cobalt disilicide, B-steps, running along a close-packed direction with triangular microfacets, on the (111) surface, C1 (fluorite) structure, non-reconstructed stepped (110) surface, whole Si-Co-Si sandwich outermost, stoichiometric one-layer steps between 4.3 Å terraces, energetically most favourable edge in PBEsol halfway between the chemical potential limits, edge coordination down to 6 at Co / r2SCAN+rVV10 on rescaled PBEsol geometries (remark: this method missed its lab check) / energy to form one repeat length of step edge: 748 meV / ledge energy per unit length: 199.4 meV/Å
NiSi2, B step (close-packed, with a triangular microfacet) on the (111) surface, fluorite structure, unreconstructed, terrace ending in a whole Si-Ni-Si layer, one layer high, from the vicinal (553) surface with terraces 14.3 Å wide, second lowest-energy edge termination in PBEsol at midway chemical potentials, whose least coordinated atom is Ni with 4 neighbours, with 1 fewer Si atom per period than the crystal and its terraces would have / RPBE on rescaled PBEsol geometries (remark: the same calculation in r2SCAN+rVV10 missed its lab check) / ledge energy per edge period with μ at the mean of its pure-element bounds: 515 meV / step formation energy β per unit length (chemical potentials halfway between the elemental limits): 133.0 meV/Å / nickel-rich step-edge formation energy per repeat (μ_Ni at its pure-element value): 281 meV / silicon-rich step-edge formation energy per repeat (μ_Si at its pure-element value): 749 meV